With GGA-PBE, we obtain for a neutral hydrogen vacancy defect (site 2 of 2) in orthorhombic H1 Li1 S1 (Pcca) (calculated in a cell of 48 atoms) an average outward movement of the atoms coordinating the defect site of 0.168 Å and a largest displacement of a host atom of 0.168 Å.
With GGA-PBE, we obtain for a neutral oxygen vacancy defect (4-fold site) in cubic Ge1 Hf3 O8 (P-43m) (calculated in a cell of 24 atoms) an average outward movement of the atoms coordinating the defect site of -0.328 Å and a largest displacement of a host atom of 0.328 Å.
With r²SCAN, we obtain for a neutral titanium vacancy defect in half-Heusler TiCoSb (calculated in a cell of 24 atoms) an average outward movement of the atoms coordinating the defect site of 0.004 Å and a largest displacement of a host atom of 0.024 Å.
With GGA-PBE, we obtain for neutral hafnium on the silicon site in rhombohedral C2 Hf1 Si1 (R3m) (+2.25% biaxial strain in the (0001) plane of the ordered structure, 28-atom supercell) an average outward movement of the atoms coordinating the defect site of 0.200 Å and a largest displacement of a host atom of 0.213 Å.
With r²SCAN, we obtain for neutral scandium on the gallium site in rhombohedral Al2 Ga1 O6 Sc1 (R3) (calculated in a cell of 40 atoms) an average outward movement of the atoms coordinating the defect site of 0.065 Å and a largest displacement of a host atom of 0.094 Å.
Calculations on a neutral carbon vacancy defect (next to 1 Ti and 5 Zr) in monoclinic ordered Zr₀.₈Ti₀.₂C (C2/m) (calculated in a cell of 30 atoms) with GGA-PBEsol yield an average outward movement of the atoms coordinating the defect site of 0.087 Å and a largest displacement of a host atom of 0.159 Å.
Calculations on a neutral sulfur vacancy defect (site 3 of 3) in trigonal Cd6 S3 Se1 Te2 (P3m1) (calculated in a cell of 36 atoms) with LDA yield an average outward movement of the atoms coordinating the defect site of -0.365 Å and a largest displacement of a host atom of 0.890 Å.
With GGA-PBE, we obtain for a neutral niobium vacancy defect (6-fold site) in trigonal N6 Nb2 Ta3 V1 (P3) (calculated in a cell of 36 atoms) an average outward movement of the atoms coordinating the defect site of 0.054 Å and a largest displacement of a host atom of 0.153 Å.
With GGA-PBEsol, we obtain for neutral germanium on the silicon site (site 3 of 4) in monoclinic Ge3 Si2 Sn1 (Cm) (calculated in a cell of 36 atoms) an average outward movement of the atoms coordinating the defect site of 0.043 Å and a largest displacement of a host atom of 0.048 Å.
With rev-vdW-DF2, we obtain for a neutral selenium vacancy defect (site 1 of 4) in hexagonal ordered W₀.₇₅Mo₀.₂₅Se₂ (P-6m2) (calculated in a cell of 36 atoms) an average outward movement of the atoms coordinating the defect site of -0.086 Å and a largest displacement of a host atom of 0.095 Å.
With GGA-PBE, we obtain for a neutral silicon vacancy defect (site 3 of 4) in monoclinic ordered Ge₀.₂Si₀.₈ (C2/m) (calculated in a cell of 30 atoms) (remark: doubtful: a label or description may not fit the structure that was computed) an average outward movement of the atoms coordinating the defect site of -0.583 Å and a largest displacement of a host atom of 2.099 Å.
With rev-vdW-DF2, we obtain for a neutral molybdenum vacancy defect (next to 6 Se) in hexagonal Mo1 Se1 Te1 (P-6m2) (calculated in a cell of 24 atoms) an average outward movement of the atoms coordinating the defect site of 0.017 Å and a largest displacement of a host atom of 0.043 Å.
With GGA-PBEsol, we obtain for a neutral carbon vacancy defect in trigonal C1 N3 Ti4 (P-3m1) (calculated in a cell of 32 atoms) an average outward movement of the atoms coordinating the defect site of 0.055 Å and a largest displacement of a host atom of 0.056 Å.
Calculations on neutral copper on the magnesium site (next to 12 Cu and 4 Mg) in tetragonal ordered Mg₀.₇₅Cd₀.₂₅Cu₂ (P-4m2) (calculated in a cell of 24 atoms) with r²SCAN yield an average outward movement of the atoms coordinating the defect site of -0.036 Å and a largest displacement of a host atom of 0.114 Å.
Calculations on neutral gallium on the aluminum site (site 1 of 2) in monoclinic ordered Ga₀.₇₅Al₀.₂₅Sb (Cm) (calculated in a cell of 32 atoms) with GGA-PBEsol yield an average outward movement of the atoms coordinating the defect site of -0.013 Å and a largest displacement of a host atom of 0.017 Å.
With GGA-PBE, we obtain for neutral lanthanum on the aluminum site in cubic Al1 La1 Li2 (Fm-3m) (calculated in a cell of 32 atoms) an average outward movement of the atoms coordinating the defect site of 0.183 Å and a largest displacement of a host atom of 0.373 Å.
Calculations on a neutral magnesium vacancy defect (next to 2 P and 2 Se) in tetragonal Mg4 P2 Se1 (P4/mmm) (calculated in a cell of 28 atoms) with GGA-PBE yield an average outward movement of the atoms coordinating the defect site of 0.114 Å and a largest displacement of a host atom of 0.151 Å.
With GGA-PBEsol, we obtain for a neutral strontium vacancy defect in cubic Nb1 O6 Sr2 Ti1 (Fm-3m) (calculated in a cell of 30 atoms) an average outward movement of the atoms coordinating the defect site of 0.057 Å and a largest displacement of a host atom of 0.113 Å.
With GGA-PBE, we obtain for a neutral gold vacancy defect (8-fold site) in trigonal Au5 La2 Pd5 (P-3m1) (calculated in a cell of 36 atoms) an average outward movement of the atoms coordinating the defect site of -0.129 Å and a largest displacement of a host atom of 0.234 Å.
With GGA-PBE, we obtain for a neutral Ge vacancy in GeSi5 (P3m1) (24-atom cell) an average outward movement of the atoms coordinating the defect site of -0.142 Å and a largest displacement of a host atom of 0.196 Å.
With r²SCAN, we obtain for neutral arsenic on the tin site in chalcopyrite CdSnAs₂ (calculated in a cell of 32 atoms) an average outward movement of the atoms coordinating the defect site of -0.081 Å and a largest displacement of a host atom of 0.085 Å.
With GGA-PBEsol, we obtain for a neutral oxygen vacancy defect in rhombohedral Cu2 O1 (R-3m) (calculated in a cell of 24 atoms) an average outward movement of the atoms coordinating the defect site of -0.263 Å and a largest displacement of a host atom of 0.403 Å.
With GGA-PBEsol, we obtain for a neutral tin vacancy defect in tetragonal ordered Sn₀.₂₅Si₀.₂₅Ge₀.₅ (P-4m2) (calculated in a cell of 32 atoms) an average outward movement of the atoms coordinating the defect site of -0.428 Å and a largest displacement of a host atom of 0.580 Å.
With LDA, we obtain for a neutral K vacancy in KLaTi2O6 (P4/mmm) (40-atom cell) an average outward movement of the atoms coordinating the defect site of 0.036 Å and a largest displacement of a host atom of 0.042 Å.